[MS2] TaNS (P2₁/c) (remark: doubtful: it includes the strain energy of another functional's geometry): heat of formation = -0.9 eV atom⁻¹
[SevenNet-l3i5 (machine-learned potential)] FeCaH₃ (Pm-3m): heat of formation = -0.3 eV atom⁻¹
[PET-OMat-S (machine-learned potential)] ZnHgSeTe (P3m1): heat of formation = -0.3 eV atom⁻¹
[PBEsol] IrAl3 (P-6m2): heat of formation = -0.3 eV atom⁻¹
[r2SCAN+D3(BJ)] CdCaF₄ (P4/nmm) (remark: doubtful: it includes the strain energy of another functional's geometry): heat of formation = -3.1 eV atom⁻¹
[r2SCAN] Ni₂CoRuSi₈ (P2/m): heat of formation = -0.4 eV atom⁻¹
[PBE] Y2Sc3N5 (C2/m) (remark: doubtful: it includes the strain energy of another functional's geometry): heat of formation = -2.0 eV atom⁻¹
[r2SCAN] CaBaAsI (Pmm2): heat of formation = -1.4 eV atom⁻¹
[MACE-MPA-0 (machine-learned potential)] Sn₂Co₂Cu₃Ag (R3m): heat of formation = 0.2 eV atom⁻¹
[PBEsol] Al3As2Sb (P3m1): heat of formation = -0.3 eV atom⁻¹
[SevenNet-0 (machine-learned potential)] LaGdO₃ (P3m1): heat of formation = -3.5 eV atom⁻¹
[PET-OMat-S (machine-learned potential)] ScYN₂ (P-3m1): heat of formation = -1.8 eV atom⁻¹